HSE06 on r²SCAN geometries predicts that a Zn atom (bonded to 4 O; 3.73 Å from the defect) at an O vacancy holding one H (charge +1; as H on metal; the missing O was bonded to 2 In and 1 Zn; nearest metals In at 2.1 Å, Zn at 2.5 Å, In at 2.6 Å, Zn at 2.9 Å and Zn at 3.7 Å) in amorphous InGaZnO4 of low density (4.75 g/cm³) (remark: such values missed their lab check; a learned potential made the glass; the sign means little, as η is near 1) has a quadrupole coupling C_Q of ⁶⁷Zn of -16.5 MHz. r²SCAN gives a Zn atom (bonded to 3 O; to 4 O without the defect; 2.62 Å from the defect) at an O vacancy (charge +2; the missing O was bonded to 4 Zn; nearest metals Zn at 2.1 Å, Zn at 2.5 Å, Zn at 2.6 Å, Zn at 2.7 Å and Zn at 3.7 Å) in amorphous indium zinc oxide with an atomic In:Zn ratio of 1:5 (remark: such values missed their lab check; a learned potential made the glass; includes a lasting rearrangement of the glass) a quadrupole coupling C_Q of ⁶⁷Zn of 46.3 MHz and a field-gradient asymmetry η of 0.65. LAK on r²SCAN geometries predicts that a Zn atom (bonded to 4 O; 3.06 Å from the defect) at an O vacancy holding two H (charge 0; as two H on metals; the missing O was bonded to 2 In, 1 Ga and 1 Zn; nearest metals Zn at 1.9 Å, Ga at 2.1 Å, In at 2.5 Å, In at 3.1 Å and In at 3.6 Å) in amorphous phase of In-Ga-Zn-O with 3:2:1 cation stoichiometry (remark: such values missed their lab check; a learned potential made the glass) has a quadrupole coupling C_Q of ⁶⁷Zn of 34.5 MHz. HSE06 on r²SCAN geometries gives a Zn atom (bonded to 4 O at 1.92 to 2.18 Å) in amorphous In-Ga-Zn oxide (In:Ga:Zn = 5:1:3) (defect-free, quenched sample 2) (remark: such values missed their lab check; a learned potential made the glass) a quadrupole coupling C_Q of ⁶⁷Zn of 33.7 MHz. LAK on r²SCAN geometries predicts that a Zn atom (bonded to 4 O; 3.09 Å from the defect) at interstitial H (charge +1; as a hydroxyl; nearest metals Zn at 2.4 Å, Ga at 2.4 Å, Ga at 2.5 Å, Ga at 2.5 Å and Zn at 2.6 Å) in amorphous In-Ga-Zn oxide (In:Ga:Zn = 1:3:6) (remark: such values missed their lab check; a learned potential made the glass; includes a lasting rearrangement of the glass) has a quadrupole coupling C_Q of ⁶⁷Zn of -17.5 MHz. LAK on r²SCAN geometries predicts that a Zn atom (bonded to 4 O; 3.76 Å from the defect) at interstitial H (charge -1; as H on metal; nearest metals Zn at 1.7 Å, Zn at 1.7 Å, Ga at 2.8 Å, Zn at 3.0 Å and In at 3.1 Å) in amorphous phase of In-Ga-Zn-O with 5:1:6 cation stoichiometry (remark: such values missed their lab check; a learned potential made the glass; usually not the lowest form at this charge) has a quadrupole coupling C_Q of ⁶⁷Zn of 25.7 MHz. r²SCAN with semicore states predicts that a Zn atom (bonded to 5 O at 1.97 to 2.20 Å) in amorphous phase of In-Ga-Zn-O with 1:1:4 cation stoichiometry (defect-free, quenched sample 1) (remark: such values missed their lab check; a learned potential made the glass) has a quadrupole coupling C_Q of ⁶⁷Zn of 5.6 MHz. HSE06 on r²SCAN geometries predicts that a Zn atom (bonded to 4 O at 1.88 to 2.07 Å) in amorphous phase of In-Ga-Zn-O with 1:1:2 cation stoichiometry (defect-free, quenched sample 3) (remark: such values missed their lab check; a learned potential made the glass) has a quadrupole coupling C_Q of ⁶⁷Zn of -27.4 MHz. r²SCAN predicts that a Zn atom (bonded to 4 O; 2.60 Å from the defect) at interstitial H (charge -1; as a hydroxyl; nearest metals Zn at 2.5 Å, Zn at 2.5 Å, Zn at 2.6 Å, Zn at 2.6 Å and Zn at 3.1 Å) in amorphous gallium zinc oxide with an atomic Ga:Zn ratio of 1:5 (remark: such values missed their lab check; a learned potential made the glass; metals trap two of the electrons, and in HSE06 such forms are almost never as stable as charge +1; includes a lasting rearrangement of the glass) has a quadrupole coupling C_Q of ⁶⁷Zn of 28.4 MHz and a field-gradient asymmetry η of 0.50. r²SCAN predicts that a Zn atom (bonded to 4 O; 3.75 Å from the defect) at interstitial H (charge +1; as a hydroxyl; nearest metals Zn at 2.1 Å, Zn at 2.4 Å, In at 2.6 Å, In at 2.7 Å and Zn at 2.7 Å) in amorphous indium zinc oxide with an atomic In:Zn ratio of 1:3 (remark: such values missed their lab check; a learned potential made the glass; includes a lasting rearrangement of the glass) has a quadrupole coupling C_Q of ⁶⁷Zn of 15.1 MHz and a field-gradient asymmetry η of 0.16. r²SCAN gives a Zn atom (bonded to 4 O at 1.87 to 2.16 Å) in amorphous phase of In-Ga-Zn-O with 2:1:2 cation stoichiometry (defect-free, quenched sample 2) (remark: such values missed their lab check; a learned potential made the glass) a quadrupole coupling C_Q of ⁶⁷Zn of 33.2 MHz and a field-gradient asymmetry η of 0.27. LAK on r²SCAN geometries gives a Zn atom (neighbours O at 1.90, 1.95 and 2.00 Å; H at 1.69 Å; nearest metal In at 3.06 Å; 1.69 Å from the defect) at interstitial H (charge -1; as H on metal; nearest metals Zn at 1.7 Å, In at 1.8 Å, Zn at 2.5 Å, In at 2.8 Å and Zn at 3.3 Å) in amorphous indium zinc oxide with an atomic In:Zn ratio of 1:1 (remark: such values missed their lab check; a learned potential made the glass; usually not the lowest form at this charge) a quadrupole coupling C_Q of ⁶⁷Zn of -17.6 MHz and a field-gradient asymmetry η of 0.84. HSE06 on r²SCAN geometries gives a Zn atom (bonded to 4 O at 1.92 to 2.16 Å) in amorphous gallium zinc oxide with an atomic Ga:Zn ratio of 1:1 (defect-free, quenched sample 1) (remark: such values missed their lab check; a learned potential made the glass) a quadrupole coupling C_Q of ⁶⁷Zn of 26.4 MHz. HSE06 on r²SCAN geometries predicts that a Zn atom (bonded to 4 O at 1.91 to 2.05 Å) in amorphous In-Ga-Zn oxide (In:Ga:Zn = 2:1:1) (defect-free, quenched sample 4) (remark: such values missed their lab check; a learned potential made the glass) has a quadrupole coupling C_Q of ⁶⁷Zn of 31.6 MHz. HSE06 on r²SCAN geometries gives a Zn atom (bonded to 4 O at 1.94 to 2.07 Å) in amorphous phase of In-Ga-Zn-O with 3:1:2 cation stoichiometry (defect-free, quenched sample 6) (remark: such values missed their lab check; a learned potential made the glass) a quadrupole coupling C_Q of ⁶⁷Zn of -15.9 MHz. r²SCAN with semicore states predicts that a Zn atom (bonded to 4 O at 1.97 to 2.14 Å) in amorphous phase of In-Ga-Zn-O with 1:3:2 cation stoichiometry (defect-free, quenched sample 5) (remark: such values missed their lab check; a learned potential made the glass) has a quadrupole coupling C_Q of ⁶⁷Zn of -19.1 MHz.